PbSiGe2 (Cm) by RPBE -> cell volume per atom 28.5 Å³/atom
GaSe, substitutional Si on the Ga site (Si_{Ga}) in a sheet, site fraction 1/18 by PBEsol+D3(BJ) (remark: doubtful: it includes the strain energy of another functional's geometry) -> substitution energy E_sub 1.89 eV
trigonal ordered Ga0.5Al0.5N (P3m1, no. 156), substitutional Si on the N site (Si_{N}) (site 6 of 6), site fraction 1/24 by r2SCAN+rVV10 -> calculated width of the largest electronic gap close to EF 0.310 eV, calculated HOMO-LUMO energy gap ΔEHL 0.000 eV
Sb2OS2 (C2/m), sheet, 2 layers by PET-OMAD-S+D3(BJ) (machine-learned potential) -> cleavage energy Ecl 0.75 J m⁻²
(110) B2 RuTi surface, 8.6 Å thick layer by BLYP -> work function φ 4.23 eV
trigonal TiNbAlC (P-3m1, no. 164), neutral antisite Nb on the Ti sublattice (Nb_{Ti}), 32-atom simulation cell, with respect to the elemental phases by GGA-PBEsol -> energy of formation 0.18 eV
hexagonal InGaO3 (P6_3/mmc, no. 194), neutral In vacancy defect (Vac_{In}), 30-atom simulation cell, with respect to the elemental phases by DFT-LDA (remark: doubtful: it includes the strain energy of another functional's geometry) -> energy of formation 9.57 eV
IrCu5 (C2/m), (100) surface, 6.3 Å film by r2SCAN meta-GGA -> work function φ 5.07 eV
orthorhombic MgY2NiAg (Cmmm, no. 65) by GGA-PBE -> near-Fermi-level density of states (DOS, window half-width ≈ 0.4 eV) 0.776 states/eV per atom
HfTe2 (P-3m1), sheet, 1 layer by optB88-vdW -> cleavage energy Ecl 0.37 J m⁻²
(11-20) hexagonal LiZnSb surface (P6_3mc, no. 186), 8.7 Å thick layer by DFT-LDA -> calculated electronic band gap 0.63 eV
monoclinic ordered W0.5Mo0.5Se0.5Te1.5 (Cm, no. 8), neutral Te vacancy defect (Vac_{Te}) (site 6 of 6), 24-atom supercell by rev-vdW-DF2 (remark: doubtful) -> total spin moment per cell 0.170 μB, maximum local spin moment 0.059 μB
monoclinic HfSnSe2Te2 (Pm, no. 6), sheet, 2 monolayers by DFT-LDA -> near-Fermi-level density of states (DOS, window half-width ≈ 0.2 eV) 0.213 states/eV per atom
TiAlGa2O6 (R3) by MACE-MPA-0 (machine-learned potential) -> cell volume per atom 9.9 Å³/atom
HfZrSeSO4, sheet by SevenNet-0 (machine-learned potential) (remark: doubtful: the cell and its end members may not have kept one structure) -> ΔE_mix vs. isostructural 2D HfZrSeS5 and 2D HfZrSeO5 -150.2 meV/atom
rhombohedral ScInAl2O6 (R3, no. 146) by GGA-PBE -> formation enthalpy -2.70 eV atom⁻¹